Computed values

LAK + Landauer transport predicts that Ta at the bcc Mo Σ19(116)[1-10] STGB (substituting for Mo, 1.63 solute atoms per nm²) (remark: the same calculation in r2SCAN missed its lab check on pure metals' clean boundaries; may not be converged) has a solute-induced increase in specific grain boundary resistance of -0.038 fΩ m², a resistance–area product (RA) of 0.859 fΩ m², a R̄ of 50.6 % and a specific Landauer conductance (per unit area) of 0.5887 ×10¹⁵ S/m².
PBEsol + Landauer transport predicts that Sn at the (10-12)[1-210] symmetric tilt grain boundary in hcp Ru (substituting for Ru, 2.92 solute atoms per nm²) (remark: the same calculation in r2SCAN missed its lab check on pure metals' clean boundaries; may not be converged) has a solute-induced increase in specific grain boundary resistance of 0.105 fΩ m², a resistance–area product (RA) of 0.649 fΩ m², a R̄ of 52.9 % and a specific Landauer conductance (per unit area) of 0.8152 ×10¹⁵ S/m².
LAK + Landauer transport gives O at the Σ5 (310)[001] symmetric tilt grain boundary in fcc Cu (interstitial, 4.95 solute atoms per nm²) (remark: the same calculation in r2SCAN missed its lab check on pure metals' clean boundaries) a solute-induced increase in specific grain boundary resistance of 0.793 fΩ m², a resistance–area product (RA) of 0.950 fΩ m², a R̄ of 52.0 % and a specific Landauer conductance (per unit area) of 0.5473 ×10¹⁵ S/m².